Computed values

We ran DFT (PBEsol) on RhCo2Ni3Al6 (space group Amm2, No. 38) and found that its electronic density of states near the Fermi level (within about 0.4 eV) is 0.504 states/eV per atom.
When a neutral Sn vacancy (site 3 of 3) in SrNb6Sn6 (space group P6/mmm) (26-atom cell) is calculated with optB88-vdW, the electronic density of states near the Fermi level (within about 0.4 eV) is 0.583 states/eV per atom.
We ran hybrid DFT (HSE06) on bismuth at the aluminum position (site 1 of 2) in D022 NbAl3 (substituted fraction x = 1/27) and found that its electronic density of states near the Fermi level (within about 0.4 eV) is 0.192 states/eV per atom.
When Chevrel-phase YMo6Se8 is calculated with vdW-DF-C09, the electronic density of states near the Fermi level (within about 0.4 eV) is 0.335 states/eV per atom.
When arsenic at the iridium position in L10 NbIr (substituted fraction x = 1/16) is calculated with HISS, the electronic density of states near the Fermi level (within about 0.4 eV) is 0.534 states/eV per atom.
When Pd substituting for Ga in Mo2GaC MAX phase (space group P63/mmc) (1 in 8) is calculated with HSE03, the electronic density of states near the Fermi level (within about 0.4 eV) is 0.468 states/eV per atom.
When a neutral H interstitial in LaYFe2CGe2 (space group Cm) (28-atom cell) is calculated with HSEsol, the electronic density of states near the Fermi level (within about 0.4 eV) is 0.341 states/eV per atom.
When GaAl3N3As (space group P3m1, No. 156) is calculated with hybrid DFT (HSE06), the electronic density of states near the Fermi level (within about 0.4 eV) is 0.069 states/eV per atom.
When HfTiZn2 (space group Fm-3m, No. 225) is calculated with DFT (r2SCAN), the electronic density of states near the Fermi level (within about 0.4 eV) is 0.533 states/eV per atom.
We ran DFT (r2SCAN) on a neutral nickel-on-iridium antisite (next to 4 Ir and 8 Ni) in Ir3Ni4 (space group I4/mmm, No. 139) (35-atom supercell) and found that its electronic density of states near the Fermi level (within about 0.4 eV) is 1.206 states/eV per atom, its spin polarization P close to the Fermi level is -38.11 % and its maximum site-projected spin moment is 0.840 μB.
We ran DFT (r2SCAN) on a neutral Au vacancy in PtAuAl4 (space group P4/mmm) (24-atom cell) and found that its electronic density of states near the Fermi level (within about 0.4 eV) is 0.376 states/eV per atom.
We ran DFT (PBEsol) on carbon at the nitrogen position (site 1 of 3) in HfTi5N5 (space group P-1, No. 2) (substituted fraction x = 1/15) and found that its electronic density of states near the Fermi level (within about 0.4 eV) is 0.450 states/eV per atom.
When cadmium at the indium position in La3Rh2In3 (space group P31m, No. 157) (substituted fraction x = 1/9) is calculated with DFT (r2SCAN), the electronic density of states near the Fermi level (within about 0.4 eV) is 0.695 states/eV per atom.
When Mg4Au5Cu (space group P4/mmm, No. 123) is calculated with MS-PBEl, the electronic density of states near the Fermi level (within about 0.4 eV) is 0.267 states/eV per atom.
We ran DFT (LDA) on Ti substituting for Hf in HfTa2AlC2 (space group P63/mmc) (12.5% Ti) and found that its electronic density of states near the Fermi level (within about 0.4 eV) is 0.286 states/eV per atom.
When Ga4NAs3 (space group Amm2, No. 38) is calculated with hybrid DFT (HSE06), the electronic density of states near the Fermi level (within about 0.4 eV) is 0.080 states/eV per atom.